Calculated properties

Crystal & Space group & Case & Method & Remark & Result \\
\hline
Ti2WAl & Fm-3m & Nb substituting for Ti, 1 in 16 & rev-vdW-DF2 & - & mean density of states in a window of roughly ±0.4 eV centred on EF 0.678 states/eV per atom \\
ScPd4Ga2Al & R-3m & - & SOGGA & - & mean density of states in a window of roughly ±0.2 eV centred on EF 0.423 states/eV per atom \\
In2MnZr2S6 & C2/m, #12 & (010) surface, 5.4 Å thick film & AM05 & not the ground state & electron work function 4.15 eV \\
GeSi13 & Cm & P substituting for Si (site 8 of 13), 7.69% P & DFT (r2SCAN) & - & calculated largest energy gap near the Fermi level 0.540 eV; calculated HOMO-LUMO gap 0.000 eV \\
ScNiCu & I4mm, #107 & Pt substituting for Cu, 1 out of 9 & hybrid DFT (HSE06) & - & substitutional energy -1.46 eV \\
ordered In0.25Ga0.75P0.75As0.25 & Amm2, #38 & Sn substituting for Ga (next to 1 As and 3 P), 1 out of 12 & r²SCAN+rVV10 & - & calculated largest energy gap near the Fermi level 1.107 eV; calculated HOMO-LUMO gap 0.000 eV \\
Pd4Au3 & - & (001)-oriented film, parent-cubic {110} orientation, thickness of about 10 Å, with replacement of the outermost palladium by nickel & DFT (r2SCAN) & doubtful & electron work function 4.07 eV \\
Mn2CoIn & F-43m, #216 & neutral Mn vacancy defect (next to 4 Co and 4 Mn), cell size N_atoms = 32 & DFT-PBEsol & doubtful & mean radial displacement of the defect's first coordination shell (positive outward) 0.021 Å; maximum displacement of a host atom from its unrelaxed position 0.029 Å \\
beta-mercury(II) sulfide & - & Ge substituting for Hg, 1 out of 16 & r²SCAN+rVV10 & - & substitutional energy 0.73 eV \\
ordered Cd0.6Zn0.4S0.2Se0.8 & Cm, #8 & neutral Zn vacancy defect (site 1 of 2), 30-site supercell, all Δμ = 0 relative to the elemental phases & DFT-PBEsol & - & formation enthalpy 3.23 eV \\
ZrSn2S5Se & Cm, #8 & freestanding sheet, number of layers: 1 & DFT (r2SCAN) & - & conduction band minimum below the vacuum level 5.54 eV \\
ordered Cs0.5K0.5TiO6I & C2, #5 & - & DFT-PBEsol & - & calculated band gap Eg 1.89 eV \\